| formula | case | method | aluminum-27 nuclear quadrupole coupling eQV_zz/h [MHz] | spin-up minus spin-down electron count in the atom's Voronoi cell [electrons] |
|---|---|---|---|---|
| w-aluminium nitride | Ge_Al-Zn_Al complex, charge +1, spin 1/2, about C1 symmetry, nucleus: Al with 4 N at 1.87 to 1.90 Å, 1.9 Å from the atom with the most spin, the lower in isotropic coupling's size of 2 such | DD-PBE0 on HSE06 geometries | 5.04 | -0.003 |